DFT results

We ran r2SCAN+rVV10 on the reaction O-SiH(NMe2)2* + Me2NNH2 → O-SiH(NMe2)(NHNMe2)* + HNMe2 (co-reactant's ligand exchange; following O-H* + SiH(NMe2)3 → O-SiH(NMe2)2* + HNMe2; the grafted Si is bonded to one O of the surface) on (101) face of α-cristobalite (SiO2) bearing 4.9 single silanols (≡Si–OH) per square nanometre (1.63 nm² supercell) and found that its energy of the slab's highest occupied state with respect to vacuum prior to reaction is -5.45 eV, its energy of the slab's lowest unoccupied state relative to the vacuum level before reaction is -1.02 eV, its highest occupied level of the slab relative to the vacuum level after the reaction and removal of any gaseous product is -5.67 eV and its energy of the slab's lowest unoccupied state relative to the vacuum level after reaction and removal of any gas-phase product is -1.04 eV.
We ran r2SCAN+rVV10 on the etch step (*N)SiF3 + HF(g) + NH3(g) → *NH + NH3(g) + SiF4(g) (HF breaking the last Si-N back bond, with NH3 as the proton's relay; once the site has reacted with 2 HF) on β-Si3N4(0001) with 6.0 F and 6.0 NH per nm² (1.50 nm² cell) (remark: one edge is a state of the slab's back) and found that its energy of the highest occupied state of the initial slab, referenced to vacuum is -6.38 eV, its slab LUMO energy vs. vacuum before the reaction step is -1.76 eV, its highest occupied energy level of the slab relative to vacuum after the reaction step and removal of any gaseous product is -6.08 eV and its lowest unoccupied energy level of the slab relative to vacuum after the reaction step and removal of any gaseous product is -1.47 eV.
We ran r2SCAN+rVV10 on the etch step *Al + *OH + HF(g) → *Al-F + H2O(g) (HF turning OH into H2O; once the site has reacted with 1 HF) on clean α-Al2O3(1-102) surface (1.22 nm² surface cell) and found that its highest occupied energy level of the slab relative to vacuum after the reaction step and removal of any gaseous product is -7.47 eV, its lowest unoccupied energy level of the slab relative to vacuum after the reaction step and removal of any gaseous product is -3.49 eV and its post-reaction outward dipole of the simulation cell minus that of the pre-reaction surface (any gas-phase product excluded) is -0.51 e Å.